compound & space group & system & method & remark & harmonic mean of the directional hole effective masses [m₀] \\
\hline
C10H20MgO12 & P-1 & under 0.5 GPa pressure & optB88-vdW & doubtful & 4.223 \\
GaAl4As2Sb3 & I-4m2 & under biaxial strain of -1.5% in the (001) plane & AK13 & - & 0.264 \\